| Crystal | Symmetry | Case | observed | Theory | Remark | Result |
|---|---|---|---|---|---|---|
| BaAlTe$_{2}$F | No. 123 | - | - | r2SCAN | - | elastic tensor component C$_{33}$ 98.37 GPa; elastic tensor component C$_{44}$ 36.12 GPa; Hill-averaged Poisson ratio 0.229; aggregate compressional wave velocity V$_{P}$ 4.218 km/s; polycrystalline transverse sound velocity 2.500 km/s; Debye characteristic temperature from elastic data 278.0 K |
| Ti2Se | P63/mmc | - | - | r2SCAN | - | elastic tensor component C$_{33}$ 263.1 GPa; elastic tensor component C$_{44}$ 92.71 GPa; Hill-averaged Poisson ratio 0.263; aggregate compressional wave velocity V$_{P}$ 6.127 km/s; polycrystalline transverse sound velocity 3.476 km/s; Debye characteristic temperature from elastic data 442.9 K |
| Rh3Mg2In | P4/mmm | - | - | r2SCAN | - | elastic tensor component C$_{33}$ 220.3 GPa; elastic tensor component C$_{44}$ 84.02 GPa; Hill-averaged Poisson ratio 0.277; aggregate compressional wave velocity V$_{P}$ 5.291 km/s; polycrystalline transverse sound velocity 2.939 km/s; Debye characteristic temperature from elastic data 392.3 K |
| YAgO$_{2}$ | No. 166 | - | - | LDA | - | elastic tensor component C$_{33}$ 290.2 GPa; elastic tensor component C$_{44}$ 9.92 GPa; Hill-averaged Poisson ratio 0.385 |
| TiGaCl$_{6}$ | No. 148 | - | - | PBEsol | - | elastic tensor component C$_{33}$ 75.89 GPa; elastic tensor component C$_{44}$ 32.10 GPa; Hill-averaged Poisson ratio 0.170; aggregate compressional wave velocity V$_{P}$ 4.463 km/s; polycrystalline transverse sound velocity 2.813 km/s; Debye characteristic temperature from elastic data 331.4 K |
| ScIn3C3 | P63/mmc | - | - | r2SCAN | - | elastic tensor component C$_{33}$ 181.1 GPa; elastic tensor component C$_{44}$ 73.88 GPa; Hill-averaged Poisson ratio 0.251; aggregate compressional wave velocity V$_{P}$ 5.859 km/s; polycrystalline transverse sound velocity 3.378 km/s; Debye characteristic temperature from elastic data 448.2 K |
| YPo | No. 194 | - | - | N12 | - | elastic tensor component C$_{33}$ 86.47 GPa; elastic tensor component C$_{44}$ 34.76 GPa; Hill-averaged Poisson ratio 0.305; aggregate compressional wave velocity V$_{P}$ 3.293 km/s; polycrystalline transverse sound velocity 1.744 km/s; Debye characteristic temperature from elastic data 185.3 K |
| TiW$_{2}$Al$_{2}$ | No. 127 | - | - | HSE06 | - | elastic tensor component C$_{33}$ 348.0 GPa; elastic tensor component C$_{44}$ 146.4 GPa; Hill-averaged Poisson ratio 0.234; aggregate compressional wave velocity V$_{P}$ 6.023 km/s; polycrystalline transverse sound velocity 3.549 km/s; Debye characteristic temperature from elastic data 472.0 K |
| ZrNi2Sb | P63/mmc | - | - | r2SCAN | - | elastic tensor component C$_{33}$ 212.9 GPa; elastic tensor component C$_{44}$ 76.78 GPa; Hill-averaged Poisson ratio 0.311; aggregate compressional wave velocity V$_{P}$ 5.372 km/s; polycrystalline transverse sound velocity 2.814 km/s; Debye characteristic temperature from elastic data 373.4 K |
| MnRh2Cd4 | P4/mmm | - | - | PBEsol | - | elastic tensor component C$_{33}$ 127.6 GPa; elastic tensor component C$_{44}$ 58.01 GPa; highest spin magnetic moment among all atomic sites 3.844 μ_B; Hill-averaged Poisson ratio 0.377; aggregate compressional wave velocity V$_{P}$ 4.027 km/s; polycrystalline transverse sound velocity 1.791 km/s |
| TiWS$_{3}$Se | No. 160 | - | - | GFN1-xTB (tight binding) | doubtful: it relaxed to a cell whose proportions differ from the given one's by over 8% | elastic tensor component C$_{33}$ 88.53 GPa; elastic tensor component C$_{44}$ 5.34 GPa; Hill-averaged Poisson ratio 0.323 |
| ZrGeO$_{4}$ | No. 119 | - | - | r2SCAN | - | elastic tensor component C$_{33}$ 271.6 GPa; elastic tensor component C$_{44}$ 43.70 GPa; Hill-averaged Poisson ratio 0.359; aggregate compressional wave velocity V$_{P}$ 7.253 km/s; polycrystalline transverse sound velocity 3.406 km/s; Debye characteristic temperature from elastic data 493.1 K |
| Pd$_{4}$Co$_{4}$Si$_{3}$Ge | No. 107 | - | - | PBEsol | - | elastic tensor component C$_{33}$ 327.8 GPa; elastic tensor component C$_{44}$ 64.59 GPa; Hill-averaged Poisson ratio 0.353; aggregate compressional wave velocity V$_{P}$ 5.758 km/s; polycrystalline transverse sound velocity 2.744 km/s; Debye characteristic temperature from elastic data 395.2 K |
| Co$_{2}$TiSi$_{2}$ | No. 139 | - | - | HSE06 | - | elastic tensor component C$_{33}$ 381.0 GPa; elastic tensor component C$_{44}$ 97.69 GPa; Hill-averaged Poisson ratio 0.274; aggregate compressional wave velocity V$_{P}$ 7.676 km/s; polycrystalline transverse sound velocity 4.283 km/s; Debye characteristic temperature from elastic data 614.0 K |
| CaNi$_{3}$Si$_{2}$ | No. 191 | - | - | r2SCAN | - | elastic tensor component C$_{33}$ 304.8 GPa; elastic tensor component C$_{44}$ 93.18 GPa; Hill-averaged Poisson ratio 0.268; aggregate compressional wave velocity V$_{P}$ 6.654 km/s; polycrystalline transverse sound velocity 3.745 km/s; Debye characteristic temperature from elastic data 516.8 K |
| InGaMgO4 | R3m | - | - | r2SCAN | - | elastic tensor component C$_{33}$ 253.1 GPa; elastic tensor component C$_{44}$ 75.14 GPa; Hill-averaged Poisson ratio 0.325; aggregate compressional wave velocity V$_{P}$ 6.803 km/s; polycrystalline transverse sound velocity 3.465 km/s; Debye characteristic temperature from elastic data 510.6 K |
| ordered Ba0.5Sr0.5SeO4 | P-3m1 | on the lattice of BaSrS2O8 | - | r2SCAN | - | elastic tensor component C$_{33}$ 111.5 GPa; elastic tensor component C$_{44}$ 27.07 GPa; Hill-averaged Poisson ratio 0.392; aggregate compressional wave velocity V$_{P}$ 4.946 km/s; polycrystalline transverse sound velocity 2.083 km/s; Debye characteristic temperature from elastic data 273.2 K |
| Mg$_{6}$SnAl | No. 123 | - | - | PBEsol | - | elastic tensor component C$_{33}$ 81.88 GPa; Hill-averaged Poisson ratio 0.287; aggregate compressional wave velocity V$_{P}$ 5.215 km/s; polycrystalline transverse sound velocity 2.851 km/s; Debye characteristic temperature from elastic data 341.3 K |
| TiMoRu$_{2}$ | No. 123 | - | - | PBEsol | - | elastic tensor component C$_{33}$ 364.8 GPa; elastic tensor component C$_{44}$ 120.0 GPa; Hill-averaged Poisson ratio 0.318; aggregate compressional wave velocity V$_{P}$ 6.428 km/s; polycrystalline transverse sound velocity 3.321 km/s; Debye characteristic temperature from elastic data 456.6 K |
| Ca2Cu2BiSb | P-4m2 | - | - | LDA | - | elastic tensor component C$_{33}$ 133.9 GPa; elastic tensor component C$_{44}$ 39.31 GPa; Hill-averaged Poisson ratio 0.244; aggregate compressional wave velocity V$_{P}$ 4.320 km/s; polycrystalline transverse sound velocity 2.513 km/s; Debye characteristic temperature from elastic data 295.7 K |
| CaZrSeO$_{6}$ | No. 149 | - | - | BEEF-vdW | - | elastic tensor component C$_{33}$ 105.0 GPa; elastic tensor component C$_{44}$ 33.85 GPa; Hill-averaged Poisson ratio 0.295; aggregate compressional wave velocity V$_{P}$ 6.038 km/s; polycrystalline transverse sound velocity 3.257 km/s; Debye characteristic temperature from elastic data 454.8 K |
| La$_{3}$S$_{4}$ | No. 166 | - | - | r²SCAN+rVV10 | - | elastic tensor component C$_{33}$ 36.63 GPa; elastic tensor component C$_{44}$ 5.26 GPa; Hill-averaged Poisson ratio 0.332 |
| TaRu$_{4}$Al$_{3}$ | No. 123 | - | - | HISS | - | elastic tensor component C$_{33}$ 480.5 GPa; elastic tensor component C$_{44}$ 121.6 GPa; Hill-averaged Poisson ratio 0.263; aggregate compressional wave velocity V$_{P}$ 6.644 km/s; polycrystalline transverse sound velocity 3.765 km/s; Debye characteristic temperature from elastic data 522.0 K |
| YCl$_{3}$ | No. 176 | - | - | PBEsol | - | elastic tensor component C$_{33}$ 83.80 GPa; elastic tensor component C$_{44}$ 36.24 GPa; Hill-averaged Poisson ratio 0.275; aggregate compressional wave velocity V$_{P}$ 4.362 km/s; polycrystalline transverse sound velocity 2.430 km/s; Debye characteristic temperature from elastic data 283.2 K |
| TaSi5C6 | P-4m2 | - | - | GFN1-xTB (tight binding) | - | elastic tensor component C$_{33}$ 310.2 GPa; elastic tensor component C$_{44}$ 117.2 GPa; Hill-averaged Poisson ratio 0.269; aggregate compressional wave velocity V$_{P}$ 8.337 km/s; polycrystalline transverse sound velocity 4.686 km/s; Debye characteristic temperature from elastic data 683.3 K |
| Sr2Ni3ZnGa4 | P-4m2 | - | - | PBEsol | - | elastic tensor component C$_{33}$ 101.1 GPa; elastic tensor component C$_{44}$ 33.51 GPa; Hill-averaged Poisson ratio 0.363; aggregate compressional wave velocity V$_{P}$ 4.213 km/s; polycrystalline transverse sound velocity 1.951 km/s; Debye characteristic temperature from elastic data 250.7 K |
| Zr3MnAl3Si2 | P-62m | - | - | HSE06 | - | elastic tensor component C$_{33}$ 259.0 GPa; elastic tensor component C$_{44}$ 125.7 GPa; Hill-averaged Poisson ratio 0.216; aggregate compressional wave velocity V$_{P}$ 7.144 km/s; polycrystalline transverse sound velocity 4.297 km/s; Debye characteristic temperature from elastic data 555.3 K |
| CuInGa$_{4}$Se$_{8}$ | No. 111 | - | - | PBEsol | - | elastic tensor component C$_{33}$ 58.18 GPa; elastic tensor component C$_{44}$ 27.63 GPa; Hill-averaged Poisson ratio 0.272; aggregate compressional wave velocity V$_{P}$ 3.695 km/s; polycrystalline transverse sound velocity 2.069 km/s; Debye characteristic temperature from elastic data 237.5 K |
| LaCuP | No. 194 | on the lattice of LaPdP | - | r2SCAN | - | elastic tensor component C$_{33}$ 102.7 GPa; elastic tensor component C$_{44}$ 53.38 GPa; Hill-averaged Poisson ratio 0.261; aggregate compressional wave velocity V$_{P}$ 4.640 km/s; polycrystalline transverse sound velocity 2.639 km/s; Debye characteristic temperature from elastic data 316.1 K |
| ordered Mo$_{3}$Sn$_{0.5}$Ge$_{0.5}$ | No. 123 | - | - | r2SCAN | - | elastic tensor component C$_{33}$ 274.6 GPa; elastic tensor component C$_{44}$ 105.1 GPa; Hill-averaged Poisson ratio 0.394; aggregate compressional wave velocity V$_{P}$ 5.483 km/s; polycrystalline transverse sound velocity 2.294 km/s; Debye characteristic temperature from elastic data 306.9 K |
| CdSnO3 | R32 | - | CdSnO3 (perovskite structure, Pnma): longitudinal speed of sound 6.33 km/s (polycrystal), transverse speed of sound 3.38 km/s (polycrystal) | PBEsol | - | elastic tensor component C$_{33}$ 201.5 GPa; elastic tensor component C$_{44}$ 48.76 GPa; Hill-averaged Poisson ratio 0.355; aggregate compressional wave velocity V$_{P}$ 5.517 km/s; polycrystalline transverse sound velocity 2.614 km/s; Debye characteristic temperature from elastic data 372.8 K |
| IrAgNi$_{2}$Al$_{4}$ | No. 107 | - | - | r2SCAN | - | elastic tensor component C$_{33}$ 199.6 GPa; elastic tensor component C$_{44}$ 103.3 GPa; Hill-averaged Poisson ratio 0.345; aggregate compressional wave velocity V$_{P}$ 5.458 km/s; polycrystalline transverse sound velocity 2.658 km/s; Debye characteristic temperature from elastic data 374.9 K |